Computed values

Within r2SCAN with HSE06 band edges, a cadmium interstitial (Cd(i)) in BeCdSe2 (Pna21) is found to have a FWHM at 300 K of the luminescence from hole capture by a centre of charge +1 of 0.35 eV.